DFT results

compound	space group	case	method	remark	result
ZrSiO4	I41/amd	Ce on Zr's site	r2SCAN	this charge state isn't settled	minimum Ce–O interatomic distance in charge state +1 2.20 Å; Ce dopant offset from the lattice site at q = +1 0.05 Å
bixbyite scandium(III) oxide	-	cerium atom occupying a scandium lattice site (CeSc), on the 8a site with 6 O neighbours at a mean 2.12 Å	HSE06	-	minimum Ce–O interatomic distance in charge state +1 2.21 Å; Ce dopant offset from the lattice site at q = +1 0.00 Å; minimum Ce–O interatomic distance in charge state 0 2.32 Å; Ce dopant offset from the lattice site at q = 0 0.00 Å